{"compound": "Ga-Zn-O in the amorphous phase (Ga:Zn at. ratio 5:1)", "system": "Ga atom (bonded to 4 O at 1.80 to 1.89 Å) (the lower in coupling of 2 such), defect-free, quenched sample 4", "method": "r²SCAN with semicore states", "remark": "such values missed their lab check; a learned potential made the glass", "NQCC C_Q for Ga-71 [MHz]": 14.9}